Within DFT-HSE06, lanthanum yttrium telluride (LaYTe3) in Pnma (carriers: holes) is found to have a smallest eigenvalue of the HSE06 hole effective mass tensor of 0.52 m0, a HSE06-calculated hole mass mh along the highest-mass direction of 1.07 m0, an assured hole density-of-states effective mass (HSE06) of 0.64 m0, a p-type Fermi surface complexity factor calculated with the HSE06 hybrid functional of 1.0, an assured Nv*K* for holes (HSE06) of 1.0 and a minimum same-k energy spacing between the topmost valence band and the next near the valence band maximum in HSE06 of 0.18 eV.
Mg4Ir7Ge6 in Im-3m was studied in DFT-r2SCAN, where its computed band gap Eg equals 0.00 eV.
Within r2SCAN+rVV10, Ca2NCl (calcium nitride chloride) in R-3m is found to have a formation energy from the elements of -1.90 eV per atom.
Within DFT-r2SCAN, the (100) surface plane of ZnAl2Te4 (zinc aluminum telluride) in I-4 is found to have an IP of 5.52 eV.